Computed values

DFT (r2SCAN) gives monoclinic KMnF4 (#14) a density of 3.29 g/cm³, an energy above competing phases of 14 meV/atom and a cohesive energy of 4.25 eV/atom.

r²SCAN+rVV10 gives La3SbTe2 (Immm) a formation energy of -1.77 eV per atom.

r²SCAN+rVV10 predicts that rhombohedral ScNb3(PO4)6 (#146) has a bulk modulus of 56 GPa.

DFT (r2SCAN) gives D022 Pd3In a shear modulus of 48 GPa and a Young's modulus of 131 GPa.